Crystal; Symmetry; System; Theory; Remark; Result
rutile SnO₂; P4₂/mnm; Fe_Sn, energetically preferred configuration in each charge state; HSE06; "the supercell may bias an open shell's anisotropy; it may have changed its form; not checked against measurements"; transition level above the valence band top at -2% biaxial strain in the (001) plane (+1/0) 0.704 eV
AlN; -; B_Al–Zr_Al center, energetically preferred configuration in each charge state; HSE06; "its two charges lie on unlike sites or axes; it may have changed its form; not checked against measurements"; transition level above the valence band top at -2% biaxial strain in the (001) plane (0/-1) 5.295 eV